Task: estimate the PBEsol result for HfO2: the (−111) surface of monoclinic HfO2 with 1 C, 2 F and 3 H added, structure 5a018b.
Answer: energy from the start -6.09 eV

Q: What does PBEsol give for Si: the Si(001) surface with 1 Br, 1 Cl, 1 Si and 1 H added, structure 3d7312?
A: The energy from the start is -0.32 eV.